{"formula": "amorphous GeSe2", "case": "reaction Se-Se + H2 → Se-H + H-Se of one molecule with one Se-Se bond, at one 2.34 Å bond picked as typical, with the attacked Se bonded to 1 Se and 1 Ge, and the leaving Se to 1 Se and 1 Ge at an angle of 102° to the bond, at the transition state", "xc": "r²SCAN+rVV10", "remark": "a learned potential made the glass; other bonds change too", "partial charge of the attacked selenium from Bader analysis [e]": -0.15, "net Bader charge on the departing Se [e]": -0.52, "Bader effective charge of the attacking H atom from the molecule [e]": -0.11, "Bader charge on the transferred H atom [e]": 0.09}